Simulation summary

With r²SCAN, we obtain for Sc₂MgB₆ (P6/mmm) an enthalpy of formation of -0.67 eV atom⁻¹.